Simulation summary

When the I-loss channel forming SiCl2I⁻ in DEA to gaseous SiCl2I2 is calculated with CCSD(T)//ωB97X-D3(BJ) (remark: not checked against measurements), the 0 K thermochemical threshold energy is -0.11 eV.
When the capture of a free electron by vapor-phase IrCl2(OH) with dissociation to IrCl2⁻ + OH is calculated with CCSD(T)//ωB97X-D3(BJ) (remark: not checked against measurements; a ground state's spin is unsure), the 0 K thermochemical threshold energy is -0.46 eV.